Simulation summary

| Crystal | Space group | System | Theory | Remark | γ_surf [J/m2] | experimental value |
|---|---|---|---|---|---|---|
| fcc indium | - | (1 1 0) facet, slab thickness = 6.8 Å | BLYP | - | 0.17 | In (I4/mmm): mean surface energy = 0.63 J/m² (generally measured just below melting point) |
| MgCd2SeTe2 | Cm | (010) surface, 9.0 Å film | PET-OMAD-S (machine-learned potential) | - | 0.29 | - |
| NiFe | R-3m | (10-10) facet, slab thickness = 5.1 Å | MACE-MPA-0 (machine-learned potential) | - | 2.23 | - |
| CuNbO3 | R-3c | (11-20) surface, 10.3 Å film | MACE-MPA-0 (machine-learned potential) | - | 0.43 | - |
| ordered Mg0.6Zn0.4O | C2/m | (1 0 0) facet, slab thickness = 4.3 Å | DFT-LDA | doubtful: it includes the strain energy of another functional's geometry | 3.09 | - |
| sodium sulfide | Fm-3m | (1 1 0) facet, slab thickness = 6.8 Å | MACE-MPA-0+D3(BJ) (machine-learned potential) | - | 0.64 | - |
| rock salt yttrium arsenide | Fm-3m | (0 0 1) facet, slab thickness = 11.7 Å | GGA-PBE | - | 0.65 | - |
| ordered Hg0.5Zn0.5Se0.5Te0.5 | P3m1 | (11-20) facet, slab thickness = 8.5 Å | DFT-LDA | - | 0.24 | - |
| zinc germanium nitride | R3m | (11-20) facet, slab thickness = 8.1 Å | LDA+U | doubtful: it includes the strain energy of another functional's geometry | 1.66 | - |
| BaCa2F6 | P-3m1 | (10-10) facet, slab thickness = 7.0 Å | GGA-PBEsol | - | 0.53 | - |
| FeCo2 | P-3m1 | (0001) surface, 6.2 Å film | DFT-LDA | doubtful: it includes the strain energy of another functional's geometry | 2.67 | - |
| L1₀-ordered AuAg | - | (1 0 1) facet, slab thickness = 14.4 Å | GGA-PBEsol | doubtful: it includes the strain energy of another functional's geometry | 1.04 | - |
| nickel(III) oxide | R-3c | (0001) facet, slab thickness = 8.8 Å | DFT-LDA | doubtful: it includes the strain energy of another functional's geometry | 1.34 | - |
| MgZn2O3 | Imm2 | (0 1 0) facet, slab thickness = 19.4 Å | MACE-MPA-0+D3(BJ) (machine-learned potential) | - | 1.28 | - |
| PtNiGe | Pmmn | (010) surface, 11.0 Å film | GGA-PBEsol | - | 1.76 | - |
| Ru2FeSn | Fm-3m | (110) surface, 4.3 Å film | r²SCAN | doubtful: it includes the strain energy of another functional's geometry | 1.96 | - |
| HgMg3S3Se | P3m1 | (11-20) surface, 10.3 Å film | GGA-PBE | - | 0.40 | - |
| LiCuClBr | P3m1 | (11-20) surface, 9.7 Å film | PET-MAD-S 1.6 (machine-learned potential) | - | 0.12 | - |
| Hf6C5 | C2/m | (1 1 0) facet, slab thickness = 9.3 Å | PET-OMAD-S (machine-learned potential) | - | 2.60 | - |
| WC-type vanadium nitride | - | (11-20) facet, slab thickness = 8.2 Å | PET-OMat-S (machine-learned potential) | - | 3.10 | - |
| alumina | R3m | (11-20) facet, slab thickness = 9.0 Å | r²SCAN | - | 1.70 | Al2O3 (phase not stated): mean surface energy = 0.905 J/m² (face) |
| ordered Al0.5Ga0.5As | P-4m2 | (1 0 0) facet, slab thickness = 6.1 Å | PET-OMAD-S (machine-learned potential) | - | 0.74 | - |
| laurionite-type HPbOBr | - | (1 0 0) facet, slab thickness = 3.6 Å | PET-OMat-S (machine-learned potential) | - | 0.22 | - |
| L12 AuTi3 | - | (1 1 1) facet, slab thickness = 7.0 Å | GGA-PBEsol | - | 2.03 | - |
| In3NP2 | P3m1 | (11-20) facet, slab thickness = 5.9 Å | DFT-LDA | doubtful: it includes the strain energy of another functional's geometry | 0.76 | - |
| BaHfN2 | R3m | (11-20) facet, slab thickness = 7.3 Å | GGA-PBE | doubtful: it includes the strain energy of another functional's geometry | 0.65 | - |
| C54 titanium disilicide | - | (0 0 1) facet, slab thickness = 8.5 Å | GGA-PBEsol | - | 2.16 | - |
| Ba2HfO4 | I4/mmm | (0 0 1) facet, slab thickness = 6.8 Å | GGA-PBEsol | doubtful: it includes the strain energy of another functional's geometry | 0.59 | - |
| sodium bismuth sulfide | Fdd2 | (0 1 0) facet, slab thickness = 8.7 Å | GGA-PBE | - | 0.32 | - |
| In2GaAl3As6 | C2/m | (1 0 0) facet, slab thickness = 6.8 Å | DFT-LDA | - | 0.66 | - |
| Ir2Co3 | Immm | (0 0 1) facet, slab thickness = 19.4 Å | DFT-LDA | doubtful: it includes the strain energy of another functional's geometry | 3.84 | - |
| VPtNi | Pmmm | (110) surface, 8.5 Å film | r²SCAN | doubtful: it includes the strain energy of another functional's geometry | 2.28 | - |